Formula, Space group, Case, Functional, Remark, Result
TiNiCuIn, F-43m, -, HSEsol, -, min. optical phonon freq. at Γ (imag. as negative) 140.6 cm^-1
monoclinic Au2In2SeS3, Cm, -, DFT-HSE06, -, enthalpy of formation -0.46 eV per atom
monoclinic Ba2Ca2Au4As3P, Cm, pressure: 2 GPa, DFT-r2SCAN, -, min. optical phonon freq. at Γ (imag. as negative) 51.77 cm^-1
Co3Si, P63/mmc, +2.4% uniaxial strain along [0001], rVV10, -, DOS within ~0.2 eV of EF 1.197 states/eV per atom; E_strained − E_unstrained 7.145 meV/atom; uniaxial stress σ (positive in tension) 9.202 GPa
TlScF6, R-3, at 5 GPa, DFT-HSE06, -, volume strain εV -22.61 %
rhombohedral NaBiHf2O6, R3, uniaxial strain ∥ [11-20]: +1%, DFT-r2SCAN, -, ε(0) 31.9
monoclinic Li2PbGeTeS2Se, Cm, -, optB88-vdW, doubtful, mh* (harmonic average over directions) 0.444 m_0
Cu2ZnIn2Se3S2, Cm, -, DFT (LDA), -, calculated energy gap 0.00 eV